DFT results

gaseous BiF3, name: bismuth trifluoride; CCSD(T)//ωB97X-D3(BJ) (remark: not checked against measurements); vertical IE: 12.70 eV; AIE: 12.48 eV; EA_v: 0.67 eV; adiabatic electron affinity (AEA): 1.40 eV; VDE (anion): 3.29 eV
AlIr (space group #221), hydrogen interstitial; RPBE + defect scattering theory (remark: not checked against measurements; spin-orbit coupling would change it); residual resistivity per atomic percent in the dilute limit: 8.76 μΩ cm per at.%
clean tungsten (110) surface, reaction HfCp2Cl2 → C10H9Cl2Hf* + H* (by C-H scission; HfCp2Cl2 = dichlorobis(cyclopentadienyl)hafnium) at a full inhibitor layer of aniline (bound by aniline → C6H6N* + ½ H2; 2.0 per nm²), surface cell area 1.48 nm², p = 10 Pa; transition-state theory on rev-vdW-DF2//r2SCAN+rVV10 (remark: not checked against measurements; with estimated vibrations); Arrhenius activation energy at 250 °C, relative to the adsorbed state: 0.56 eV; base-10 logarithm of the unimolecular rate constant from the adsorbed state in s⁻¹ at 250 °C: 7.7; log10 of the rate constant of the reverse reaction in s⁻¹ at 250 °C: 4.5; log10 of the probability of reaction per gas-surface collision at 250 °C: -2.1
amorphous SiO2 with 4.1 OH/nm², reaction Ru(chd)(CO)3 → Ru(chd)(CO)2* + CO (Ru(chd)(CO)3 = tricarbonyl(1,3-cyclohexadiene)ruthenium) at a full inhibitor layer of (dimethylamino)trimethylsilane (bound by SiMe3(NMe2) + H* → SiC3H9* + C2H7N; 2.8 per nm²), supercell area of 1.45 nm²; r2SCAN+rVV10 (remark: not checked against measurements; from a constrained structure, not a true saddle; one patch of a glass that a learned potential made; the slab has a lower form); ΔETS (vs. separated reactants): 1.63 eV; activation energy Ea referenced to the adsorbed state: 2.18 eV; ΔETS = ETS(with inhibitor) − ETS(without inhibitor), best site on each surface: 0.76 eV
platinum (space group #225), cleavage through a sheet of Ru on Pt sites in the (111) plane, Ru coverage 3.72 atoms nm⁻² or 1 per 4 primitive 1×1 cells, no net cell charge, cleavage through a 2.27 Å interlayer gap; DFT-r2SCAN (remark: not checked against measurements; a lower, probably false magnetic state was set aside); change in the work of rigid separation from the pure host value, per ruthenium atom: 0.62 eV; σ_max of the rigid traction–separation curve: 30.1 GPa; peak traction change Δσ_max/σ_max,0 relative to the pure crystal: 10.2 %
atomic H on the Cu(110) surface, 1.8 H atoms/nm², most stable site; BEEF-vdW on rescaled rev-vdW-DF2 geometries (remark: the same calculation in rev-vdW-DF2 missed its lab check on pure metals); energy change per hydrogen atom adsorbed from H2 gas (negative if energy is released): 0.11 eV
adsorbate-free Ru(0001), O atom (in CO; bonded to C) of the adsorbed product of the step Ru(dmbd)(CO)3 → Ru(dmbd)(CO)2* + CO* (dmbd = 2,3-dimethylbutadiene), areal coverage of 0.99 per square nanometer; RPBE ΔSCF on r2SCAN+rVV10 geometries (remark: not checked against measurements; the product may have lower forms); ΔBE(O 1s) vs. O bonded to C in Ru(dmbd)(CO)3(g) (adsorbate-free surface work function added): -3.83 eV
bare C54-phase TiSi2(001), O atom (bonded to C, and to Si and Ti of the surface) of intact adsorbed EtCOOH, areal coverage of 0.64 per square nanometer; r2SCAN ΔSCF on r2SCAN+rVV10 geometries (remark: its lab check passed, but had no case like this; the thin slab distorts; the surface is metastable, as it has a lower form; a bond of the surface opens); O 1s binding energy (referenced to the Fermi level, calibrated to one measured line): 532.09 eV
the reaction N2* → 2 N* on Al-terminated RuAl(100); harmonic transition-state theory on optB88-vdW//rev-vdW-DF2 (remark: the same calculation in rev-vdW-DF2 missed its lab check on barriers); log10 k_fwd (s⁻¹) at 200 °C: 3.6; log10 k_fwd (s⁻¹) at 300 °C: 5.3; log10 k_fwd (s⁻¹) at 400 °C: 6.5; log10 of the reverse rate constant in s⁻¹ at 300 °C, per site at unit coverages: -1.0; log10 of the reaction probability per incident gas molecule at 300 °C: -5.7
gas-phase dissociation SiEt(NMe2)⁺ → Si(NMe2) + C2H5⁺; ωB97M-V//ωB97X-D3(BJ) (remark: not checked against measurements); energy change on dissociation at 0 K: 3.44 eV
amorphous Al2O3 with 7.2 OH per nm², reaction [C4H12NSi]* + Mo(C6H6)2 → [C4H12NSi]Mo(C6H6)* + C6H6 at a full inhibitor layer of bis(dimethylamino)dimethylsilane (bound by SiMe2(NMe2)2 + H* → SiC4H12N* + C2H7N; 1.8 per nm²), 1.11 nm² cell, gas at 10 Pa; transition-state theory on HSE06-D3(BJ)//r2SCAN+rVV10 (remark: not checked against measurements; a structure isn't fully relaxed; from a constrained structure, not a true saddle; one patch of a glass that a learned potential made; the slab has a lower form; the true top may be higher; with estimated vibrations); log10 of the net rate per site in s⁻¹ at 150 °C, for this reaction in the absence of competing ones: -22.9; log10 of the net rate per site in s⁻¹ at 250 °C, for this reaction in the absence of competing ones: -18.3; log10 of the net rate per site in s⁻¹ at 350 °C, for this reaction in the absence of competing ones: -15.2
Si-O bond breaking by aqueous F⁻ etchant in the Si(OH)3-OSn(OH)3 cluster model of Sn silicate, plus 3 explicit H2O, etchant conc. 1 M, proceeding associatively on a path other than the lowest found; LC-ωPBE-D3(BJ)/SMD//B3LYP-D4 (remark: this method missed its lab check; the metal has fewer neighbors than in many solids, so may react far more easily than its film; the metal may hold too few waters; forms with a further bridge, which can be much lower, were left out); largest free energy barrier at 25 °C measured from the reactants or any preceding minimum: 75.5 kJ/mol